When the pre-reaction complex of the gas-phase abstraction Sc(N(CH₃)₂)3 + H → Sc(CH₃NCH₂)(N(CH₃)₂)2 + H₂ (doublet spin state) is calculated with PBE0-D3(BJ)//ωB97X-D3(BJ) (remark: not checked against measurements), the enthalpy at 298 K relative to the separated reactants is -92.9 kJ/mol.
We ran r²SCAN-D4//ωB97X-D3(BJ) on the post-reaction complex of the ligand exchange Ti(CH₃)₃F + Al(CH₃)₃ → Ti(CH₃)₄ + Al(CH₃)₂F in the gas phase (spin singlet) (remark: not checked against measurements) and found that its enthalpy at 298 K relative to the separated reactants is -58.0 kJ/mol.
We ran r²SCAN-D4//ωB97X-D3(BJ) on the reactant complex of the gas-phase oxygen transfer Ru(CH3)Cp(CO) + N2O → RuO(CH3)Cp(CO) + N2 (spin singlet) (remark: not checked against measurements) and found that its enthalpy at 298 K relative to the separated reactants is -21.6 kJ/mol.
We ran ωB97M-V//ωB97X-D3(BJ) on an intermediate of the gas-phase protolysis Pt(MeCp)(CH3)2Cl + HCl → Pt(MeCp)(CH3)Cl2 + CH4 (singlet, whose only reacting bonds are the old Pt-C and the new H-C) (remark: not checked against measurements) and found that its enthalpy at 298 K relative to the separated reactants is 120.3 kJ/mol.
When the reactant complex of the gas-phase silylation ScCl3 + Si2Cl6 → Sc(SiCl3)Cl2 + SiCl4 (singlet) is calculated with r²SCAN-D4//ωB97X-D3(BJ) (remark: not checked against measurements), the enthalpy at 298 K relative to the separated reactants is -52.4 kJ/mol.
When the reactant complex of the gas-phase ligand exchange TiCpCl3 + AlH3 → TiHCl3 + AlH2Cp (spin singlet) is calculated with r²SCAN-D4//ωB97X-D3(BJ) (remark: not checked against measurements), the enthalpy at 298 K relative to the separated reactants is -92.2 kJ/mol.
We ran PBE0-D3(BJ)//ωB97X-D3(BJ) on the product complex of the gas-phase protolysis TaH2(CH3O)Cp2 + CH3OH → TaH(CH3O)2Cp2 + H2 (singlet) (remark: not checked against measurements) and found that its enthalpy at 298 K relative to the separated reactants is -43.9 kJ/mol.
When the product complex of the gas-phase protolysis Rh(CH2CHCHCH2)Cp + HBr → Rh(CH2CHCHCH2)Br + CpH (spin singlet) is calculated with PW6B95-D3(BJ)//ωB97X-D3(BJ) (remark: not checked against measurements), the enthalpy at 298 K relative to the separated reactants is -27.2 kJ/mol.